First-principles data

VPd2Cu in P4/mmm, (110) surface, 3.8 Å film by GGA-PBEsol -> specific surface energy 2.1 J/m2
Y2CoNiB2N2 in P-4m2 by GGA-PBEsol -> unit-cell edge length a 3.451 Å, c-axis lattice parameter 7.416 Å
V4AuAlB2 in Amm2 by vdW-DF3-opt1 -> density of states within about 0.4 eV of the Fermi energy 0.591 states/eV per atom
BiSO3F in P21/m, (010) surface, 14.2 Å film by GGA-PBEsol -> mean nearest-neighbour (NN) spacing 1.778 Å, slab thickness between the outermost nuclei 12.67 Å, closest atom–atom distance 1.511 Å